Calculated properties

* ordered In0.4Ga0.4Al0.2N [No. 8], neutral interstitial nitrogen, simulation box of 30 atoms: vdW-DF-cx total spin moment m_s of the cell 1.074 μ_B, maximum site-projected spin moment 0.453 μ_B
* chalcopyrite CuBSe2, gallium substituting for copper, site fraction 1/8: OFR2 total spin moment m_s of the cell 0.072 μ_B, maximum site-projected spin moment 0.018 μ_B
* MgAl2O4 [Cmcm], P substituting for O (next to 2 Al and 2 Mg), 1 in 40: r2SCAN total spin moment m_s of the cell 1 μ_B, maximum site-projected spin moment 0.409 μ_B
* wurtzite MgTe, rhenium substituting for magnesium, site fraction 1/24: LDA total spin moment m_s of the cell 5.004 μ_B, maximum site-projected spin moment 3.363 μ_B
* ordered Ba0.5Sr0.25Ca0.25S [No. 10], arsenic substituting for sulfur (next to 3 Ba, 1 Ca and 2 Sr), site fraction 1/16: AM05 total spin moment m_s of the cell 0.997 μ_B
* ordered YSc2.5Ga0.5N4 [No. 21], neutral interstitial nitrogen, simulation box of 32 atoms: LDA (remark: doubtful: the moment doesn't fit the electron count, so bands are partly filled on this k-mesh) total spin moment m_s of the cell 0.846 μ_B, maximum site-projected spin moment 0.222 μ_B
* InCoF6 [No. 148], zinc substituting for indium, site fraction 1/4: r²SCAN+rVV10 total spin moment m_s of the cell 17 μ_B, maximum site-projected spin moment 3.312 μ_B
* KB2TaO6 [No. 31], neutral boron monovacancy, simulation box of 40 atoms: r²SCAN+D3(BJ)-ATM total spin moment m_s of the cell 1 μ_B, maximum site-projected spin moment 0.420 μ_B
* Ba2RuAlO6 [No. 166], neutral antisite ruthenium on the aluminum sublattice (site 1 of 2), simulation box of 40 atoms: r2SCAN (remark: not the ground state; doubtful: the moment doesn't fit the electron count, so bands are partly filled on this k-mesh) total spin moment m_s of the cell 12.75 μ_B, maximum site-projected spin moment 1.700 μ_B
* Mg2V2O7 [No. 12], neutral oxygen monovacancy (4-fold site), simulation box of 33 atoms: SOGGA total spin moment m_s of the cell 2 μ_B, maximum site-projected spin moment 0.753 μ_B
* SrFe2OSe2 [No. 59], barium substituting for strontium, site fraction 1/4: r²SCAN+rVV10 (remark: not the ground state) total spin moment m_s of the cell 32 μ_B, maximum site-projected spin moment 3.366 μ_B
* BaHSI [No. 186], neutral hydrogen monovacancy, simulation box of 32 atoms: PBEsol+SOC total spin moment m_s of the cell 0.995 μ_B, maximum magnitude of the site-projected orbital moment 0.005 μ_B
* Tl5Te2Br [No. 140], neutral bromine monovacancy, simulation box of 32 atoms: SCAN+rVV10 (remark: doubtful) total spin moment m_s of the cell 0.192 μ_B, maximum site-projected spin moment 0.006 μ_B
* MgH4O2I2 [No. 12], sulfur substituting for iodine, site fraction 1/6: WC total spin moment m_s of the cell 1 μ_B, maximum site-projected spin moment 0.441 μ_B
* Rb2GeF6 [No. 186], radium substituting for rubidium (site 1 of 2), site fraction 1/8: PBEsol (remark: doubtful: two programs disagree under PBEsol) total spin moment m_s of the cell 0.440 μ_B, maximum site-projected spin moment 0.122 μ_B
* HfSn3S6Se2 [No. 156], neutral interstitial tin, simulation box of 36 atoms: r²SCAN+D3(BJ) (remark: doubtful: the moment doesn't fit the electron count, so bands are partly filled on this k-mesh) total spin moment m_s of the cell 0.625 μ_B, maximum site-projected spin moment 0.035 μ_B